Computed values

We ran PBE on Pt3Pd3Si2 (Pmmm) (remark: doubtful: it includes the strain energy of another functional's geometry) and found that its E_form is -0.36 eV per atom. We ran r²SCAN on ZrZn3 (I4/mmm) and found that its E_form is -0.24 eV per atom.